Simulation summary

compound & space group & system & theory & remark & ⁶⁹Ga A-tensor eigenvalue of least magnitude [MHz] & middle principal value of A(⁶⁹Ga) by magnitude [MHz] & ⁶⁹Ga principal hyperfine coupling constant (largest in magnitude) [MHz] \\
\hline
zinc-blende GaAs & F-43m & Sn on Ga's site next to a vacancy of As, charge +1, spin 1/2, about Cs symmetry, nucleus: Ga with 4 As at 2.45 to 2.47 Å, 4.15 Å from the atom with the most spin & DFT-HSE06 & this charge is never the stable one; the isotropic part lacks core polarization & 129 & 131 & 147 \\